product complex for the gas-phase ligand-exchange reaction HfCl4 + AlI3 → HfCl3I + AlClI2, multiplicity: singlet by r2SCAN-D4//ωB97X-D3(BJ) (remark: not checked against measurements) -> enthalpy at 298 K relative to the separated reactants -71.9 kJ/mol
4H-silicon carbide, substitutional Y on the Si site, 4H phase, silicon k position, q = -1, 1×10²⁶ defects/m³, no scattering by free electrons or holes by HSE06 (partly with r2SCAN force constants) + T-matrix and Boltzmann transport (remark: the same calculation in r2SCAN missed its lab check on dopants that give free carriers; the defect's scattering is probably a little low; from a small supercell, whose images affect the defect strongly) -> mean phonon-defect scattering rate from the force-constant change alone (2 THz) 0.54 ns⁻¹, mean phonon-defect scattering rate from the force-constant change alone (3 THz) 3.6 ns⁻¹, mean phonon-defect scattering rate from the force-constant change alone (4 THz) 21 ns⁻¹, mean phonon-defect scattering rate from the force-constant change alone (6 THz) 350 ns⁻¹, mean phonon-defect scattering rate from the force-constant change alone (8 THz) 120 ns⁻¹, mean phonon-defect scattering rate from the force-constant change alone (12 THz) 54 ns⁻¹